DFT results

α-ammonium dinitramide ((NH4)(N3O4)) | r2SCAN+rVV10 | shortest N–H bond length: 1.02 Å | shortest N–O bond length: 1.22 Å | d_NN(N–N): 1.36 Å
Pd2CuIn3 intermetallic (P4/mmm) | DFT-r2SCAN | R at λ = 450 nm: 57 % | R at λ = 550 nm: 65 % | R at λ = 633 nm: 66 % | R at λ = 650 nm: 66 %
sillenite Bi12O16(PO4) | DFT-r2SCAN | bulk modulus K: 57 GPa
Mg4Au (I4/m) | DFT-r2SCAN | E_form: -0.3 eV per atom